Formula	Symmetry	System	Method	Computed bandgap energy [eV]
Cd₂MgO₃	Immm, #71	-	hybrid DFT (HSE06)	1.8
CdB₂GeO₆	R3̄, #148	-	HISS	6.6
KRbBr₂F₂	Cmcm, #63	(100) plane strained biaxially by +3%, remaining dimensions unchanged	DFT (r2SCAN)	2.3
Al₄CuMo₃	P4/mmm, #123	-	r2SCAN+SOC	0.0